Computed values

Q: What does r2SCAN+rVV10 give for tetragonal (P42/nmc) HfO2 with La on 6.25% of the cation sites and compensating vacancies on 1.56% of the O sites (clamped to the polar phase's (111) plane at -3% biaxial strain, in its own lowest orientation, one quasi-random Hf30La2O63 cell) (remark: not checked against measurements; the tetragonal cell is distorted, and is tetragonal only on average)?
A: The shortest edge of the pseudocubic cell is 5.076 Å, the middle edge of the pseudocubic cell is 5.103 Å and the longest edge of the pseudocubic cell is 5.145 Å.

Q: What does transition-state theory on r2SCAN+rVV10 give for the reaction HfCp(NMe2)3 → Hf(C5H5)(NMe2)2* + NMe2* (HfCp(NMe2)3 = (cyclopentadienyl)tris(dimethylamido)hafnium) at a full inhibitor layer of butanethiol (bound by BuSH → C4H9S* + ½ H2; 5.7 per nm²) on clean Ru(0001) surface (surface cell area 1.57 nm², p = 10 Pa) (remark: not checked against measurements; a surface atom is drawn up, over an unknown barrier; from a constrained structure, not a true saddle; the inhibitors move aside, over an unknown barrier; with estimated vibrations)?
A: The log10 of the prefactor of the reaction from the adsorbed state in s⁻¹ (250 °C) is 8.4 and the log10 of the rate constant of the reaction from the adsorbed state in s⁻¹ (250 °C) is -69.0.

Task: estimate the transition-state theory on rev-vdW-DF2//r2SCAN+rVV10 result for the reaction SiH3CH3(g) → SiH2CH3* + H* (dissociative adsorption) at two neighbouring rebonded atoms at a step's foot (bare Si and bare Si) on otherwise H-covered Si(001)-(2×1) with SB steps (rebonded) (slab model with a 4.73 nm² lateral cell) (remark: r2SCAN+rVV10 missed its lab check on barriers; the saddle may be that of another motion).
Answer: log10 of the rate of crossing the barrier in s⁻¹ (from the gas at 1 Torr, per free site, 600 °C) 4.3, log10 of the rate of crossing the barrier in s⁻¹ (from the gas at 1 Torr, per free site, 800 °C) 4.0, log10 of the rate of crossing the barrier in s⁻¹ (from the gas at 1 Torr, per free site, 1000 °C) 3.8, log10 of the rate constant of crossing the barrier in s⁻¹ (from the adsorbed state, 400 °C) 11.6, log10 of the rate constant of crossing the barrier in s⁻¹ (from the adsorbed state, 600 °C) 11.8 and log10 of the rate constant of crossing the barrier in s⁻¹ (from the adsorbed state, 800 °C) 11.8

Q: What does ωB97X-D3(BJ) give for gaseous WI2⁻ (sextet, anion of: tungsten diiodide)?
A: The Hirshfeld charge on the W atom is -0.13 e, the Hirshfeld charge on each I atom is -0.44 e, the Hirshfeld spin population on the W atom is 4.59 and the Hirshfeld spin population on each I atom is 0.20.

Q: What does HSE06 (partly with r2SCAN force constants) + T-matrix and Boltzmann transport give for an arsenic dopant on a gallium site in GaP (defect conc. 1E20/cm³, charge 0) (remark: the same calculation in r2SCAN missed its lab check; from a small supercell, whose images affect the defect strongly; the force constants are rough)?
A: The reduction of the lattice thermal conductivity at 300 K is 76 % and the added thermal resistivity at 300 K is 27 m K/kW.

Q: What does ωB97M-V//r2SCAN+rVV10 give for MoF6 adsorbed on fluorinated wurtzite ZnO(10-10), with 11.9 F per nm² (coverage 0.75 per nm², reacted: split into MoOF5 (with O from the surface, on Zn) and F (on Zn), 1 Mo-F bond opened) (remark: not checked against measurements; the surface is metastable, as it has a lower form; other products may be lower)?
A: The reactive adsorption energy from the gas (negative if exothermic) is -2.08 eV.

Q: What does r2SCAN+rVV10 give for Lu-doped anatase TiO₂ with 2 Lu substituting for Ti and 1 oxygen vacancy per 12 formula units (lowest in energy of the arrangements tried, cell shape and volume relaxed, space group P1) (remark: not checked against measurements)?
A: The effective coordination number of Lu is 5.9, the largest displacement of Lu from its ideal site is 0.20 Å and the largest displacement of O from its ideal site is 0.57 Å.

Task: estimate the rev-vdW-DF2 result for CH₃CH₂O on the (111) surface of rhodium precovered with 9.9 CO species per nm² (slab area 1.01 × 10⁻¹⁴ cm² per cell).
Answer: net Bader charge on the adsorbate -0.27 e, work function change on adsorption -0.69 eV and highest harmonic wavenumber of the adsorbate 3071 cm-1

Task: estimate the ωB97M-V//ωB97X-D3(BJ) result for the gas-phase dissociation MoCl2(PMe3)2⁺ → MoCl(PMe3)2⁺ + Cl (remark: not checked against measurements; a ground state's spin is unsure).
Answer: dissociation energy at 0 K 3.82 eV

Q: What does TASK give for CrB-type VB (remark: not checked against measurements)?
A: The Fermi surface area summed over both spins is 22.7 Å⁻², the mean Fermi velocity is 4.90 ×10⁵ m/s and the density of states at the Fermi level is 0.270 states/(eV atom).

Q: What does DFT (PBEsol) give for the band of the bend of OH bonded to Hf (mixed with the torsion of OH bonded to Hf; 2 modes per cell) at the reacting site before the step Mo(CO)6 → Mo(CO)5* + CO on HfO₂(1̄11) (monoclinic, hydroxylated, terminal OH 2.3/nm², bridging OH 2.3/nm²) (computational cell 1.3 nm² in area) (remark: not checked against measurements; less sure, as it couples to atoms that were held; rough, from few k-points)?
A: The infrared intensity (per cell, summed over both in-plane directions) is 190 km/mol.

Task: estimate the rev-vdW-DF2 result for the O adatom layer on the NiSi (010) facet with mixed nickel/silicon termination (axis convention b < a < c) (slab area 1.16 × 10⁻¹⁴ cm² per cell) (remark: not checked against measurements; the surface itself rearranges; at best metastable in rev-vdW-DF2; may be far too high, as forms that rebuild the surface were set aside).
Answer: mean formation energy per adsorbate (17.3 per nm², against O2(g)) -3.16 eV

Task: estimate the rev-vdW-DF2 result for H atom transfer from adsorbed CH₂OH to the Al-terminated Al₃Ti(110) surface, leaving HCHO* (remark: not checked against measurements).
Answer: reaction energy (each species adsorbed separately) -0.39 eV

Task: estimate the HISS result for Si on C's site near the interface of SiO2 on 4H-SiC(1-100) (0.2 Å into the amorphous SiO2 from interface 1, at a site bonded to 1 O + 3 Si, Fermi level at the VBM of 4H-SiC, against Si and graphite) (remark: one site in one model; includes a wider rearrangement of the stack; not checked against measurements).
Answer: formation energy (charge +2) -0.21 eV

Task: estimate the RPBE result for the Σ21 (541)[-111] symmetric tilt grain boundary in bcc Nb (remark: not checked against measurements; may depend on the cell's size).
Answer: work of separation 3.27 J/m²

Task: estimate the optB88-vdW//r2SCAN+rVV10 result for the reaction HfCp2Me2 → Hf(C5H5)Me2* + C5H5* (HfCp2Me2 = bis(cyclopentadienyl)dimethylhafnium) on bare C54-phase TiSi₂(001) (1.57 nm² of surface per supercell) (remark: r2SCAN+rVV10 missed its lab check on barriers; other bonds change too; the saddle may be that of another motion; the slab has a lower form).
Answer: transition-state energy (relative to the separated reactants) -1.08 eV

Task: estimate the RPBE result for the hcp Ru(0001) / 7 atomic planes of N-terminated rock-salt TiN(111) / hcp Ru(0001) junction (listed from the bottom up, matched at 9:7:9 surface cells, strained by up to 1.6%, each crystal's close-packed rows turned from the last one's by 19° then 19°) (remark: the same calculation in r2SCAN missed its lab check; an idealized interface).
Answer: work of adhesion (between the TiN and the upper Ru) 1.83 J/m²

Q: What does DFT (PBEsol) give for the band of the bend of NH bonded to Mo and N (mixed with the rock of NH2 bonded to N; the higher in wavenumber of 2 such; one mode per cell) at the reacting site after the step N-MoF5* + N2H4 → N-MoF4(NHNH2)* + HF (earlier: MoF6 binds at N-H and loses F as HF; one surface proton had also moved) on β-Si₃N₄(0001) with surface densities of 6.0 nm⁻² for NH₂ and 6.0 nm⁻² for NH (computational cell 1.5 nm² in area) (remark: not checked against measurements; the product may have lower forms; rough, from few k-points)?
A: The infrared intensity (per cell, summed over both in-plane directions) is 0.6 km/mol.

Task: estimate the r2SCAN meta-GGA result for a vanadium dopant on a beryllium site in wurtzite BeO.
Answer: unpaired electrons (charge +3) 0.0, unpaired electrons (charge +2) 1, unpaired electrons (charge +1) 2, unpaired electrons (charge 0) 3, unpaired electrons (charge -1) 4 and unpaired electrons (charge -2) 5

Task: estimate the RPBE//rev-vdW-DF2 result for Ti(cyclo[CCHCHCHCH])Cl3 adsorbed on N/Ti-terminated TiN(100) (remark: the same calculation in rev-vdW-DF2 missed its lab check).
Answer: formation energy (against Ti(s), CH4(g), HCl(g) and H2(g)) 1.68 eV

Q: What does scalar-relativistic PBE0 give for a two-atom system of uncharged N and Se in free space (lowest electronic state found, classical scattering, repulsive part of the potential, vs. center-of-mass energy) (remark: not checked against measurements)?
A: The momentum-transfer cross section (at 100 eV) is 2.45 Å², the momentum-transfer cross section (at 300 eV) is 1.41 Å², the momentum-transfer cross section (at 1000 eV) is 0.648 Å² and the momentum-transfer cross section (at 3000 eV) is 0.284 Å².

Q: What does r2SCAN-D4//ωB97X-D3(BJ) give for the gas-phase ion-pair formation e⁻ + ZnCl(dmae) → Zn(dmae)⁺ + Cl⁻ + e⁻ (dmae: 2-dimethylaminoethoxo) (remark: not checked against measurements)?
A: The thermochemical threshold energy at 0 K is 7.78 eV.

Task: estimate the PBEsol ΔSCF on HSE06 geometries result for an N atom (bonded to 1 H at 1.02 Å and 3 Si at 1.79 to 1.88 Å; bonded to the added H; 2.0 Å into the amorphous Si3N4 from the interface) at interstitial H (charge +1; 1.5 Å into the amorphous Si3N4 from the interface) in a stack of Si3N4 on Si(001) (remark: atoms' shifts narrowly missed their lab check; one small model of the interface).
Answer: core-level N 1s binding-energy shift (relative to the mean line inside the amorphous Si3N4 without the defect) 2.11 eV, initial-state part of the N 1s shift (relative to the mean line inside the amorphous Si3N4 without the defect) 1.89 eV and final-state (screening) part of the N 1s shift (relative to the mean line inside the amorphous Si3N4 without the defect) 0.22 eV

Task: estimate the PBE0-D3(BJ)/SMD//B3LYP-D4 result for the aqueous reaction SiF3(CH3) + H2O → CH4 + SiF3(OH) (undissociated molecules at 1 mol/L in pure water, no explicit solvent) (remark: checked against only a few measurements).
Answer: Gibbs energy of reaction at 25 °C -76.2 kJ/mol

Task: estimate the HSE06 hybrid DFT result for the hydrogen-vacancy pair (Hᵢ–v_Al) in θ-Al₂O₃ (ground-state structure at each charge state q) (remark: the supercell may bias an open shell's anisotropy; not checked against measurements).
Answer: lowest principal value of the elastic dipole (positive if it expands the crystal) (charge -1, Fermi level at the valence band top) -12.9 eV, middle principal value of the elastic dipole (positive if it expands the crystal) (charge -1, Fermi level at the valence band top) -4.1 eV and highest principal value of the elastic dipole (positive if it expands the crystal) (charge -1, Fermi level at the valence band top) 8.2 eV

Q: What does TASK on r2SCAN geometries give for Si3Ge (P-4m2) with Ga on 6.25% of the Ge sites (7.5×10²⁰ cm⁻³) (ordered alloy, periodic array of neutral dopants, at the undoped r2SCAN lattice, no spin-orbit coupling) (remark: not checked against measurements)?
A: The shift of the valence band edge on doping (aligned at the host's cores) is 0.118 eV, the spectral weight kept by the valence band edge is 97 %, the share of the valence band edge on Ga is 3.9 %, the shift of the conduction band edge on doping (aligned at the host's cores) is 0.075 eV, the spectral weight kept by the conduction band edge is 98 % and the share of the conduction band edge on Ga is 2.0 %.

Q: What does binary-encounter-Bethe (BEB) theory on Hartree-Fock orbitals with an ωB97M-V threshold give for gaseous VOBr3 (name: tribromooxovanadium) (remark: not checked against measurements; Hartree-Fock's electronic state may differ from DFT's)?
A: The total electron-impact ionization cross section at 100 eV is 14.2 Å², the total electron-impact ionization cross section at 200 eV is 11.2 Å², the total electron-impact ionization cross section at 500 eV is 6.55 Å² and the total electron-impact ionization cross section at 1000 eV is 3.97 Å².

Q: What does r2SCAN meta-GGA give for manganese-doped Hf₀.₅Zr₀.₅O₂ in the polar Pca2_1 phase, Mn on 6.25% of cation sites with compensating V_O on 3.12% of O sites (relaxed lattice parameters and positions (zero stress), one Hf₁₅Zr₁₅Mn₂O₆₂ SQS, no configurational averaging)?
A: The mean static permittivity (at fixed strain) is 23.3, the static permittivity along the long axis a (at fixed strain) is 20.2, the static permittivity along b (at fixed strain) is 24.2 and the static permittivity along the polar axis c (at fixed strain) is 25.4.

Q: What does r2SCAN meta-GGA give for regular Hf–O bond near the interface between amorphous InGaZnO₄ and amorphous HfO₂ on top of it (1.5 Å into the amorphous HfO2 from interface 2, total charge 0, reaction: Hf-O + H2 → Hf-H + H-O) (remark: one path at one site in one model; more than one step, with one saddle converged; only H's modes are counted, with one too many at the saddle; not checked against measurements)?
A: The zero-point correction to the forward barrier (with hydrogen) is 0.027 eV, the zero-point correction to the forward barrier (with deuterium) is 0.019 eV, the zero-point correction to the reverse barrier (with hydrogen) is -0.075 eV, the zero-point correction to the reverse barrier (with deuterium) is -0.053 eV, the zero-point correction to the reaction energy (with hydrogen) is 0.102 eV and the zero-point correction to the reaction energy (with deuterium) is 0.072 eV.

Q: What does r2SCAN meta-GGA give for a tin interstitial defect in A-La₂O₃ (at the lowest point of the migration energy curve) (remark: not checked against measurements)?
A: The lowest principal value of the elastic dipole (positive if it expands the crystal) (charge 0) is 19.0 eV, the middle principal value of the elastic dipole (positive if it expands the crystal) (charge 0) is 29.5 eV and the highest principal value of the elastic dipole (positive if it expands the crystal) (charge 0) is 34.8 eV.

Task: estimate the ωB97M-V//ωB97X-D3(BJ) result for the gas-phase oxidative addition CuCp + NH3 → CuH(NH2)Cp.
Answer: Eckart tunneling factor at the highest transition state (100 °C, triplet path) 5.3, Eckart tunneling factor at the highest transition state (200 °C, triplet path) 2.6, Eckart tunneling factor at the highest transition state (300 °C, triplet path) 1.9 and Eckart tunneling factor at the highest transition state (400 °C, triplet path) 1.6

Task: estimate the PBE0-D3(BJ)//ωB97X-D3(BJ) result for the dissociation of TiCl(NH₂)₂ into Ti(NH₂)₂ and Cl in the gas phase (remark: not checked against measurements).
Answer: bond dissociation energy at 0 K 5.00 eV